## PH/Rh(111)
rev-vdW-DF2 results
remark: this method missed its lab check
ΔE_form (ref. PH₃(g) and H₂(g)): -2.19 eV